First-principles data

r2SCAN+D3(BJ) gives Ir8SeO15 (R3) a density of states N(E) averaged over approximately EF ± 0.4 eV of 0.565 states/eV per atom.
GAM gives a neutral zinc-site vacancy in CaPt2ZnSi (calcium platinum zinc silicide) (P4/nmm) (30-atom cell, chemical potentials of the pure elements) (remark: doubtful: it includes the strain energy of another functional's geometry) a defect formation enthalpy ΔHf of 0.67 eV.
DFT-LDA gives the (111) L12 PtNi3 surface (Pm-3m) (d_slab = 6.2 Å) a magnetization M of 0.63 μ_B/atom.
HSE gives a neutral germanium-site vacancy in YCoGe (yttrium cobalt germanide) (P4/nmm) (24-atom cell, chemical potentials of the pure elements) (remark: doubtful: it includes the strain energy of another functional's geometry) a defect formation enthalpy ΔHf of 3.62 eV.